Simulation summary

intermetallic RuTaAg2 (Imm2), external pressure of 3 GPa by DFT (PBEsol) -> computed E_gap 0.00 eV
ScZnInO4 (scandium zinc indium oxide) (R3m) by MACE-MPA-0 (machine-learned potential) -> volume 13.1 Å^3/atom
Ta2Mo2Ge3Si5 (Amm2) by optB88-vdW -> ΔE_f -0.11 eV/atom
antiperovskite MgCo3C by PW91 (remark: doubtful: it includes the strain energy of another functional's geometry) -> ΔE_f -0.06 eV/atom
WMoS4 (tungsten molybdenum sulfide), two-dimensional crystal, uniaxial strain ε_xx = +0.8%, x ∥ shortest lattice vector by Stillinger-Weber (force field) -> frequency of the lowest Γ-point optical mode (negative values denote imaginary frequencies) 141.8 cm-1
Ti3Co3Ge2Si (P-62m), (0001) biaxial strain, ε = +0.5% by DFT (PBEsol) -> spin polarization near the Fermi level 6.18 %, maximum local spin moment 0.162 μ_B, strain energy per atom 0.326 meV/atom, mean in-plane stress σ_∥ (positive = tensile) 1.112 GPa
NaAuF4 (sodium gold fluoride) (I4/mcm), (110) biaxial strain, ε = +2% by DFT (PBE) -> lattice parameter along the a axis 5.837 Å, cell length c 10.91 Å, crystallographic density D_x 5.292 g/cm3, average distance from each atom to its closest neighbor 2.061 Å, distance from sodium to the closest atom in its first coordination shell 2.534 Å, distance from sodium to the furthest atom in its first coordination sphere 2.566 Å; vs measured: unstrained NaAuF4 (KBrF4 type, I4/mcm): a = 5.64, c = 10.49 Å (X-ray powder diffraction), density = 5.88 g/cm³ (powder, X-ray density)
CuZnSn2O6 (R3) by SevenNet-l3i5 (machine-learned potential) -> ΔE_f -1.28 eV/atom
cubic perovskite KNiF3 (Pm-3m) by mBJ (remark: doubtful) -> harmonic mean of the directional hole effective masses 9.132 m₀
Sn3HgSe4 (tin mercury selenide) (R-3m) by MACE-MPA-0 (machine-learned potential) -> ΔE_f -0.36 eV/atom
Zr3N4 (zirconium nitride) (I-43d) by rev-vdW-DF2 (remark: doubtful: it includes the strain energy of another functional's geometry) -> ΔE_f -1.57 eV/atom
TaNbO5 (Pm) by DFT (PBE) (remark: doubtful) -> harmonic mean of the directional hole effective masses 2.266 m₀
ZnTe (F-43m), +3% biaxial strain in the (001) plane, other dimensions held by DFT (PBEsol) -> average distance from each atom to its closest neighbor 2.679 Å, distance from tellurium to the closest atom in its first coordination shell 2.679 Å, distance from tellurium to the furthest atom in its first coordination sphere 2.679 Å
Ga3AlN4 (gallium aluminum nitride) (Cm), uniaxial strain ε = -1.5% along [001] by GFN1-xTB (tight binding) -> volume 12.7 Å^3/atom
Cd7Ge (cadmium germanide) (P4/mmm) by r2SCAN meta-GGA -> DOS near E_F (about ±0.2 eV) 0.381 states/eV per atom
Ga2Al2N2AsP (P2), (001) biaxial strain, ε = +0.5% by DFT (PBE) -> strain energy per atom 0.418 meV/atom, mean in-plane stress σ_∥ (positive = tensile) 0.808 GPa
Ba2Bi2O5 (barium bismuth oxide) (P2_1/c), (001) biaxial strain, ε = +1.2% by DFT (PBE) -> electron effective mass 0.65 m₀
AgBiO2 (silver bismuth oxide) (Pmc2_1) by PET-OMAD-S+D3(BJ) (machine-learned potential) (remark: doubtful: it relaxed to a cell whose proportions differ from the given one's by over 8%) -> volume 14.4 Å^3/atom
D022 Pd3Ta by DFT (PBEsol) -> Debye temperature Θ_D from the average sound velocity 363.1 K
Hf2WSiO8 (I-4m2) by PET-OMat-S (machine-learned potential) -> frequency of the lowest Γ-point optical mode (negative values denote imaginary frequencies) -90.18 cm-1
Li2VOF3 (P41) by r2SCAN meta-GGA -> maximum local spin moment 1.900 μ_B
HfC (hafnium carbide) (Fm-3m), same cell size and shape as TaC by MS2 -> DOS near E_F (about ±0.2 eV) 0.129 states/eV per atom
Ga4Te2SeS (P3m1) by HSE06@PBE -> computed min. direct gap 0.524 eV
LiSi2 (lithium silicide) (P-3m1) by DFT (PBE) -> crystallographic density D_x 1.890 g/cm3, average distance from each atom to its closest neighbor 2.508 Å, lattice parameter along the a axis 3.812 Å, cell length c 4.407 Å, mean Li-site bond distance (CN = 6) 2.849 Å
intermetallic AgAl3 (P4/mmm), (001) biaxial strain, ε = -3% by DFT (PBEsol) -> strain energy per atom 18.95 meV/atom, mean in-plane stress σ_∥ (positive = tensile) -6.599 GPa
intermetallic Fe3Mn (P4/mmm) by DFT (PBEsol) -> magnetic moment 1.80 Bohr magnetons per atom
Cd4Te3Se (P-43m), +3% (111) biaxial strain, out-of-plane dimension fixed by PBE+D3(BJ) -> frequency of the lowest Γ-point optical mode (negative values denote imaginary frequencies) 35.98 cm-1
BiVO4 (P4/nbm), +2% biaxial strain in the (001) plane, other dimensions held by DFT (PBEsol) -> average distance from each atom to its closest neighbor 1.861 Å, distance from oxygen to the closest atom in its first coordination shell 1.736 Å, distance from oxygen to the furthest atom in its first coordination sphere 1.736 Å
NaMn2InS4 (I-42m) by optB88-vdW -> ΔE_f -0.91 eV/atom
NbWMo2S8 (Imm2) by PBE+D3(BJ) -> ΔE_f -1.04 eV/atom
MgHg5S3Se3 (Pm), on the lattice of MgCd5S3Se3 by DFT (PBE) -> computed E_gap 0.00 eV
KLaSn2O6 (P4/mmm), +1% biaxial strain in the (110) plane by DFT (PBE) -> lattice parameter along the a axis 4.095 Å, cell length c 8.325 Å, crystallographic density D_x 6.085 g/cm3, average distance from each atom to its closest neighbor 2.214 Å, distance from lanthanum to the closest atom in its first coordination shell 2.726 Å, distance from lanthanum to the furthest atom in its first coordination sphere 2.920 Å